Simulation summary

Task: estimate the r2SCAN on HSE06 geometries result for the hydrogen–nitrogen complex (H_i–N_O) in C-type Y2O3 (charge -1, spin 1/2, about C1 symmetry, nucleus: Y with 6 O at 2.24 to 2.39 Å, 3.78 Å from the atom with the most spin) (remark: hardly checked against measurements for such a metal; this charge is never the stable one; the orbital term is left out, and may be large; the isotropic part lacks core polarization).
Answer: A_iso(⁸⁹Y) -22.5 MHz and anisotropic ⁸⁹Y hyperfine parameter b (A∥ = a + 2b) -3.01 MHz